Task: estimate the PBEsol result for AlGaInP<sub>3</sub> (Cm) (+0.5% axial strain in the [010] direction).
Answer: reciprocal of the direction-averaged inverse hole effective mass 0.240 mₑ, E<sub>strain</sub> 0.181 meV/atom and uniaxial tensile stress (negative in compression) 0.560 GPa

Q: What does PBEsol give for ZnMg<sub>2</sub>O<sub>3</sub> (C2/m) (biaxial ε<sub>∥</sub> = -1%, (001) plane)?
A: The reciprocal of the direction-averaged inverse hole effective mass is 1.436 mₑ, the E<sub>strain</sub> is 2.169 meV/atom and the mean in-plane normal stress in the tension-positive convention is -3.447 GPa.

Task: estimate the RPBE result for Sn<sub>2</sub>MgO<sub>3</sub> (P3m1) (remark: doubtful: the gap is so narrow that the bands may be inverted).
Answer: reciprocal of the direction-averaged inverse hole effective mass 1.736 mₑ

Q: What does WC give for TiBrCl (P4/nmm)?
A: The reciprocal of the direction-averaged inverse hole effective mass is 2.292 mₑ and the largest atomic spin magnetic moment is 1.694 μB.